Simulation summary

| compound | symmetry | case | theory | remark | ²⁵Mg isotropic hyperfine coupling constant [MHz] | anisotropic ²⁵Mg hyperfine coupling constant b (A∥ = a + 2b) [MHz] |
|---|---|---|---|---|---|---|
| MgO | Fm-3m | Li on Mg's site next to Li on Mg's site, charge -1, spin 1/2, about C2v symmetry, nucleus: Mg with 6 O at 2.07 to 2.13 Å, 2.13 Å from the atom with the most spin, mean of 2 alike | hybrid DFT (HSE06) | HSE06, which gave the structure, may spread the hole too far; the isotropic part lacks core polarization | 2.11 | -0.23 |
| HfZrO4 | Pc | Mg on Hf's site next to Ta on Hf's site, polar orthorhombic phase, Hf and Zr in alternate (001) planes, charge 0, spin 1/2, about C1 symmetry, nucleus: Mg with 6 O at 2.08 to 2.29 Å, part of the defect, 2.1 Å from the atom with the most spin | DD-PBE0 on HSE06 geometries | the isotropic part lacks core polarization | 2.70 | -0.25 |